First-principles data

Crystal & Symmetry & Case & Functional & Remark & Formation energy per kink [meV] & Inverse linear density of thermal kinks estimated at 25 °C with no kink–kink interaction [nm] & Inverse linear density of thermal kinks estimated at 200 °C with no kink–kink interaction [nm] & Inverse linear density of thermal kinks estimated at 400 °C with no kink–kink interaction [nm] \\
\hline
Pt & Fm-3m & kink in the B step (close-packed, with a triangular microfacet) on the (111) surface, unreconstructed, from the vicinal (9 11 5) surface with kinks 6.9 Å apart and terraces 8.0 Å wide & LDA on rescaled PBEsol geometries & the same calculation in r2SCAN+rVV10 missed its lab check & 326 & 45000 & 410 & 39 \\
Mo & Im-3m & kink in the step along [-111] on the (211) surface, unreconstructed, from the vicinal (15 5 8) and (15 7 10) surfaces with kinks 8.1 Å apart and terraces 10.6 and 11.6 Å wide, mean of its two sorts of kink & LDA on rescaled PBEsol geometries & the same calculation in r2SCAN+rVV10 missed its lab check; not converged with the slab's thickness or the k-mesh & 283 & 8100 & 140 & 18 \\
Co & #225 & kink in the close-packed type-B ledge, whose riser is a triangular microfacet, on the (111) surface, from the unreconstructed (13 15 7) vicinal surface, kink spacing 8.6 Å, terrace width 7.1 Å & RPBE on rescaled PBEsol geometries & the same calculation in r2SCAN+rVV10 missed its lab check & 206 & 380 & 20 & 4.5 \\